Computed values

1. Sc<sub>4</sub>Te<sub>3</sub>SeCl<sub>4</sub> (Fmm2, #42): HSE06+D3 Te–neighbour distance averaged over the 4 closest atoms 2.894 Å
2. SnCu<sub>2</sub>Te<sub>3</sub> (Cc, #9): DFT-PBEsol Te–neighbour distance averaged over the 4 closest atoms 2.637 Å
3. Mg4ZnSTe2Se2 (P1): DFT-r2SCAN Te–neighbour distance averaged over the 4 closest atoms 2.753 Å
4. Cd5STe3Se (Pm): DFT-r2SCAN Te–neighbour distance averaged over the 4 closest atoms 2.809 Å, Se–neighbour distance averaged over the 4 closest atoms 2.680 Å
5. Zn<sub>3</sub>Cd<sub>3</sub>S<sub>2</sub>Te<sub>4</sub> (Pm, #6): DFT-r2SCAN Te–neighbour distance averaged over the 4 closest atoms 2.737 Å
6. Cu<sub>4</sub>Ge<sub>2</sub>S<sub>2</sub>TeSe<sub>3</sub> (P1, #1): DFT-r2SCAN Te–neighbour distance averaged over the 4 closest atoms 2.545 Å
7. HgAg<sub>2</sub>SiOTe<sub>3</sub> (Cm, #8): DFT-HSE06 Te–neighbour distance averaged over the 4 closest atoms 2.743 Å
8. Ag<sub>4</sub>Si<sub>2</sub>Te<sub>5</sub>Se (Cm, #8): DFT-r2SCAN Te–neighbour distance averaged over the 4 closest atoms 2.704 Å, Se–neighbour distance averaged over the 4 closest atoms 2.583 Å